We ran r²SCAN+rVV10 on tetragonal (P42/nmc) ZrO2 with Ge on 12.5% of the cation sites, with the dopants filling adjacent cation planes in turn, normal to the polar phase's a axis (stress-free, Zr28Ge4O64 cell) (remark: the tetragonal cell is distorted, and is tetragonal only on average) and found that its ρ is 6.025 g/cm³ and its effective infrared-active mode frequency is 247 cm⁻¹.